Calculated properties

amorphous oxide of In and Ga in the atomic ratio 1:1, 108 O atoms, quenched, defect-free, sample ID 8 by r2SCAN (remark: not checked against measurements; a learned potential made the glass) -> mean initial-state O 1s binding-energy shift (of the 6 bonded to 3 Ga, relative to the mean of all) 0.46 eV, mean initial-state O 1s binding-energy shift (of the 31 bonded to 2 In and 1 Ga, relative to the mean of all) -0.19 eV, mean initial-state O 1s binding-energy shift (of the 14 bonded to 2 In and 2 Ga, relative to the mean of all) 0.22 eV, mean initial-state O 1s binding-energy shift (of the 5 bonded to 3 In, relative to the mean of all) -0.29 eV, mean initial-state O 1s binding-energy shift (of the 16 bonded to 3 In and 1 Ga, relative to the mean of all) 0.04 eV, mean initial-state O 1s binding-energy shift (of the 4 bonded to 4 In, relative to the mean of all) 0.10 eV
mono-Br-terminated Si(100)-(2×1) (one Br bonded to each dimer atom), etch step (*Si)2SiBr2 + Br2(g) → (*Si)SiBr3 + *SiBr (Br2 breaking the Si-Si back bond; once the site has reacted with 1 Br2), simulation cell with a 1.18 nm² cross-section parallel to the surface by r²SCAN+rVV10 (remark: this method missed its lab check on barriers; a higher saddle may lie on the way; a ligand bridges two atoms, which the equation doesn't show; a lower path may exist; includes the strain of a crowded layer; one ligand starts as a bridge to another atom; other bonds change too; the saddle covers only a later part of the step; the saddle covers only part of the step) -> reverse barrier 2.39 eV
amorphous HfO2 layer contacted on both sides by Pt(111), Pt atom (bonded to 1 O at 2.02 Å and 9 Pt at 2.62 to 3.04 Å; bonded to the added O; 2.3 Å into the electrode from the electrode's outer plane) at interstitial O (2.9 Å into the electrode from the electrode's outer plane) in a stack by LAK ΔSCF on r²SCAN geometries (remark: atoms' shifts narrowly missed their lab check; one small model of the interface; the stack has a lower, rebuilt form; includes a wider rearrangement of the stack) -> core-level Pt 4f binding-energy shift (relative to the mean line inside the electrode without the defect) 0.55 eV
pristine Al(111), C atom (bonded to 2 H, O and C; one of 4 alike) of intact adsorbed Si(OEt)4, θ = 0.91 nm⁻² by r²SCAN+rVV10 -> bond length C-H 1.10 Å, bond length C-O 1.44 Å, bond length C-C 1.51 Å, height above the adsorbate-free surface's top heavy atom 3.9 Å
SiO2(101) (α-cristobalite) terminated by 2.4 OH and 2.4 trimethylsilyloxy groups per nm², band of the antisymmetric Si-O stretch of O bonded to two Si (one mode per cell) at the reacting site after the step O-H* + SiMe3(NMe2) → O-SiMe3* + HNMe2, cell covering 1.6 square nanometres by PBEsol (remark: one of several forms of this termination; the product may have lower forms) -> mean length of the stretching bonds 1.633 Å
reaction of Sn(CH3)2I2 with HI to form Sn(CH3)I3 and CH4 in the gas phase by ωB97X-D3(BJ) -> reaction entropy at 298 K and 1 bar -19.3 J/(mol K), zero-point contribution to the reaction enthalpy 9.7 kJ/mol
amorphous In-Ga-Zn-O (In:Ga:Zn = 2:1:3), 10 non-hydroxyl O atoms (those within 4 Å of the defect) at interstitial H (charge -1; as a hydroxyl; nearest metals In at 2.5 Å, In at 2.5 Å, Zn at 2.9 Å, In at 2.9 Å and Zn at 3.0 Å) by r2SCAN (remark: not checked against measurements; a learned potential made the glass; metals trap two of the electrons, and in HSE06 such forms are almost never as stable as charge +1; includes a lasting rearrangement of the glass; without the cell's charged background, about 0.2 eV higher per unit of positive charge) -> mean initial-state O 1s binding-energy shift (relative to the same atoms without the defect) -0.14 eV
clean wz-ZnO(10-10) surface, ordered monolayer of the phosphonic acid C10H6F17O3P (R-PO(OH)2 → RPO3H* + H*, R = 1H,1H,2H,2H-perfluorodecyl, H* on a surface anion), molecular coverage 2.39 nm⁻², 2 per periodic cell by rev-vdW-DF2 (remark: not checked against measurements) -> reaction energy per molecule (from the uncoated surface and the gas, negative if favourable) -3.93 eV, reaction energy per area (from the uncoated surface and the gas, negative if favourable) -9.4 eV/nm²